First-principles data

SevenNet-l3i5 (machine-learned potential) predicts that a neutral H interstitial in Sc2TiZnN (space group P4/mmm) (30-atom cell, from the pure elements) has an energy of formation of -0.4 eV.
r2SCAN+D3(BJ)-ATM gives a neutral O vacancy in CaCu7O12 (space group Im-3) (40-atom cell, from the pure elements) an energy of formation of 1.0 eV.
r2SCAN+SOC predicts that V_Sn⁰ (next to 4 Au and 8 Pd) in Pd7Au6Sn3 (space group #123) (32-atom cell, from the pure elements) (remark: doubtful: it includes the strain energy of another functional's geometry) has an energy of formation of 1.8 eV.
DFT-r2SCAN gives V_O⁰ (4-fold site) in Ga2O3 (gallium(III) oxide) (space group #194) (40-atom cell, O-rich) an energy of formation of 4.8 eV.
MS2 gives V_Cd⁰ (site 4 of 4) in Cd4HgZn3Se8 (space group #8) (32-atom cell, from the pure elements) (remark: doubtful: it includes the strain energy of another functional's geometry) an energy of formation of 3.1 eV.
DFT-r2SCAN gives Zn_Sn⁰ (site 2 of 2) in Cd3ZnSn2O8 (space group #6) (28-atom cell, from the pure elements) an energy of formation of 4.6 eV.
PET-MAD-S 1.6 (machine-learned potential) predicts that V_Al⁰ (next to 2 As and 2 Sb) in InAl3As2Sb2 (space group #115) (32-atom cell, from the pure elements) has an energy of formation of 3.3 eV.
DFT-PBEsol predicts that a neutral Mg-on-Cu antisite in Ca2Mg2CuP3 (space group P63/mmc) (48-atom cell, from the pure elements) has an energy of formation of 0.8 eV.
DFT-PBEsol gives V_B⁰ (site 2 of 2) in Al2BP3 (space group #8) (72-atom cell, from the pure elements) (remark: doubtful) an energy of formation of 2.5 eV.
DFT-PBEsol gives O_i⁰ in Sc12TiIn3 (space group #123) (32-atom cell, from the pure elements) an energy of formation of -6.4 eV.
DFT-r2SCAN predicts that C_i⁰ in CrIrPt2 (space group #123) (32-atom cell, from the pure elements) (remark: doubtful: it includes the strain energy of another functional's geometry) has an energy of formation of 2.2 eV.
DFT-r2SCAN gives V_Ba⁰ in BaPd4SnP2 (space group #123) (32-atom cell, from the pure elements) an energy of formation of 3.8 eV.
DFT-PBEsol gives Sn_Ag⁰ in Pd9Ag2Sn (space group #123) (24-atom cell, from the pure elements) an energy of formation of -2.0 eV.
DFT-PBEsol gives Cu_i⁰ in Cd4Zn3Te7 (space group #44) (28-atom cell, from the pure elements) (remark: doubtful) an energy of formation of 1.9 eV.
DFT-PBEsol gives V_Pt⁰ (next to 12 Mo) in WMo8Pt3 (space group #10) (24-atom cell, from the pure elements) an energy of formation of 4.3 eV.
r2SCAN+D3(BJ)+SOC predicts that V_Se⁰ (next to 2 Sn and 1 Ta) in ZrTaSn2Se8 (space group #10) (36-atom cell, from the pure elements) (remark: doubtful: it includes the strain energy of another functional's geometry) has an energy of formation of 1.4 eV.
DFT-PBEsol predicts that V_Cu⁰ in Pt9Cu3B5 (space group #189) (34-atom cell, from the pure elements) has an energy of formation of 0.6 eV.
PET-OMat-S (machine-learned potential) gives H_i⁰ in ScZnIn2 (space group #63) (32-atom cell, from the pure elements) an energy of formation of 0.4 eV.
DFT-HSE06 gives Ni_Ca⁰ in CaLaNi4In2 (space group #25) (32-atom cell, from the pure elements) (remark: doubtful: it includes the strain energy of another functional's geometry) an energy of formation of 2.3 eV.
DFT (LDA) predicts that V_Nb⁰ (site 6 of 6) in TaNb14Ir (space group #65) (32-atom cell, from the pure elements) (remark: doubtful: it includes the strain energy of another functional's geometry) has an energy of formation of 3.6 eV.
PET-MAD-S 1.6 (machine-learned potential) predicts that V_Ga⁰ (next to 4 As) in InGa3NAs3 (space group #6) (32-atom cell, from the pure elements) has an energy of formation of 1.5 eV.
DFT-PBEsol gives V_C⁰ (2-fold site) in PbC4O4 (lead squarate) (space group #141) (36-atom cell, from the pure elements) an energy of formation of 1.7 eV.
MACE-MPA-0 (machine-learned potential) gives V_Fe⁰ in spinel Yb2FeS4 (28-atom cell, from the pure elements) an energy of formation of 4.3 eV.
r2SCAN+rVV10 gives V_Ga⁰ (site 6 of 6) in Ga6NP5 (space group #156) (48-atom cell, from the pure elements) (remark: doubtful) an energy of formation of 4.3 eV.